DFT results

DD-RSH-CAM run on ferroelectric LiNbO₃ [R3c, rhombohedral], Sb at the Li position (SbLi) (remark: this charge state isn't settled) finished: d_min(Sb–O), q = +4 = 1.95 Å, Δr(Sb) from the lattice site, q = +4 = 0.14 Å, d_min(Sb–O), q = +2 = 2.15 Å, Δr(Sb) from the lattice site, q = +2 = 0.07 Å
r2SCAN run on LiNbO3-type LiTaO₃, Sb at the Li position (SbLi) finished: d_min(Sb–O), q = +4 = 1.96 Å, Δr(Sb) from the lattice site, q = +4 = 0.15 Å, d_min(Sb–O), q = +2 = 2.22 Å, Δr(Sb) from the lattice site, q = +2 = 0.14 Å